DFT results

HSE run on Sc4PdCu2Ga in R-3m finished: density of states N(E) averaged over approximately EF ± 0.2 eV = 0.573 states/eV per atom
HSE12s run on CaYCuTe3 in P2_1/m, (0 1 0) surface plane, 6.3 Å thick finished: calculated minimum direct band gap = 0.954 eV